| crystal | symmetry | system | functional | remark | result |
|---|---|---|---|---|---|
| WTlOBr4 | C2/m | - | rVV10 | - | density of states within about 0.4 eV of the Fermi level 0.594 states/eV per atom |
| ZrTi2AgN | P4/mmm | +2% uniaxial strain along [110] | DFT (r2SCAN) | - | density of states within about 0.2 eV of the Fermi level 0.792 states/eV per atom; energy relative to the unstrained cell 4.261 meV/atom; uniaxial stress, positive in tension 4.534 GPa |
| VSe | P6<sub>3</sub>/mmc | uniaxially strained by +2% along [0001] | BLYP | not the ground state | lowest optical phonon at the zone centre (negative if imaginary) 120.2 cm⁻¹ |
| MgScS2 | R-3m | - | DFT (r2SCAN) | - | resistivity at 300 K 33.5 μΩ cm |